GGA-PBEsol run on Ni4Al in I4/m, (001) slab, 5.3-Å-thick slab finished: surface formation energy = 2.6 J/m²
GGA-PBEsol run on Mo2C in Pnnm, (010) surface, 13.0 Å film finished: surface formation energy = 3.4 J/m²
r²SCAN run on Zr2Co2Sn in Cmmm, (100) surface, 5.8 Å film finished: surface formation energy = 1.9 J/m²
HSE run on AgHgSI in P2_12_12_1, (010) slab, 11.3-Å-thick slab finished: surface formation energy = 0.1 J/m²
SCAN run on BaVAsO6 in P312, (11-20) slab, 10.0-Å-thick slab (remark: doubtful: it includes the strain energy of another functional's geometry) finished: surface formation energy = 0.4 J/m²
PBEsol+SOC run on CoNi3 in P4/mmm, (110) surface, 3.5 Å film finished: surface formation energy = 2.7 J/m²
PET-OMat-S (machine-learned potential) run on MoAl4 in I4/m, (110) slab, 9.3-Å-thick slab finished: surface formation energy = 1.6 J/m²
GGA-PBEsol run on PtAgBi2 in P-3m1, (11-20) slab, 8.9-Å-thick slab finished: surface formation energy = 0.8 J/m²
HSE run on TaZn8 in I4/mmm, (100) slab, 4.1-Å-thick slab (remark: doubtful: it includes the strain energy of another functional's geometry) finished: surface formation energy = 1.1 J/m²
r²SCAN run on W2RuNi2Si4 in P3m1, (11-20) slab, 5.9-Å-thick slab finished: surface formation energy = 2.0 J/m²
HSE run on Ir2RhAl8 in Immm, (001) slab, 5.7-Å-thick slab (remark: doubtful: it includes the strain energy of another functional's geometry) finished: surface formation energy = 1.9 J/m²
PET-OMat-S (machine-learned potential) run on Ni2Cu in I4_1/amd, (001) slab, 20.9-Å-thick slab finished: surface formation energy = 2.0 J/m²
PET-OMat-S+D3(BJ) (machine-learned potential) run on Hg3STe2 in Cmc2_1, (100) slab, 13.4-Å-thick slab finished: surface formation energy = 0.2 J/m²
N12 run on Ta2Mo in C2/m, (100) slab, 4.0-Å-thick slab (remark: doubtful: it includes the strain energy of another functional's geometry) finished: surface formation energy = 3.2 J/m²
r2SCAN+SOC run on Ba2Pt4InSn in P-3m1, (10-10) slab, 12.0-Å-thick slab finished: surface formation energy = 1.2 J/m²
r²SCAN run on RuAgO4 in P-1, (010) slab, 9.6-Å-thick slab finished: surface formation energy = 0.4 J/m²